| Compound | Symmetry | Functional | Result |
|---|---|---|---|
| Sc2Ni2Sn | Cmmm | r2SCAN | optical absorption per unit volume of a small spherical particle in water between 400 and 700 nm 15 μm²/μm³; optical absorption per unit volume of a small spherical particle in water between 700 and 1350 nm 5.6 μm²/μm³ |
| K2TlAgF6 | P2_1/c | r2SCAN | mean K Bader volume 19.6 Å3; mean Tl Bader volume 15.2 Å3; mean Ag Bader volume 19.4 Å3; mean F Bader volume 16.3 Å3 |
| Zr3O3N2 | Cm | r2SCAN | mean Zr Bader volume 11.0 Å3; mean O Bader volume 15.9 Å3; mean N Bader volume 17.0 Å3 |
| K3ScSi2O7 | P6_3/mmc | r2SCAN | mean K Bader volume 18.6 Å3; mean Sc Bader volume 8.4 Å3; mean Si Bader volume 2.8 Å3; mean O Bader volume 16.1 Å3 |
| Ru(TeO3)2 | P2_1/c | r2SCAN | energy separation to the next valence band of the same spin 0.00 eV |
| Ag4SF2 | P2/m | r2SCAN | ΔEf -0.66 eV atom⁻¹ |
| CsCaCuF6 | Imma | HSE06 | calculated direct band gap 3.76 eV |
| Y4N2Te3 | Pnna | HSE06 | calculated direct band gap 2.33 eV; calculated band gap with SOC 2.12 eV; calculated Eg^dir (with SOC) 2.24 eV |